First-principles data

formula & space group & system & method & remark & result \\
\hline
fluorite-type CoSi$_2$ & - & at 15 GPa & GGA-PBEsol & - & computed VBM–CBM gap 0.00 eV \\
B2 CoAl & Pm-3m & +0.75% uniaxial strain along [110] & GGA-PBEsol & doubtful & average Fermi velocity 2.926 10⁵ m/s \\
O3-NaScO2 & R-3m & at 2 GPa & mBJ & - & computed VBM–CBM gap 5.61 eV \\
Sr2PdSe3 & Immm & - & SevenNet-l3i5 (machine-learned potential) & - & enthalpy of formation -1.38 eV per atom \\